Calculated properties

Formula; Symmetry; Functional; n(F 2p) per atom summed over filled states; Occupied F 2p band centre relative to EF [eV]
Cu₂F₈La; No. 5; DFT (r2SCAN); 5.6; -3.77